formula  system  functional  remark  total energy relative to the AbbA BccB-stacked bilayer [meV per unit cell]  vertical distance between the nearest atomic planes of adjacent layers [Å]
bilayer of GaSe-type Ga2SSe (Se-Ga-Ga-S from the bottom) on GaS midway between AbbA BccB and AbbA CaaC stacking  sites lettered from the bottom, anions in capitals, strained to a common lattice  optB86b-vdW  not checked against measurements; sensitive to the choice of valence shells  11.47  3.298
bilayer of GaSe-type In2SeTe (Se-In-In-Te from the bottom) on GaSe-type In2SeTe (Te-In-In-Se from the bottom) in AbbA AbbA stacking  sites lettered from the bottom, anions in capitals  DFT-LDA  not checked against measurements  104.33  3.733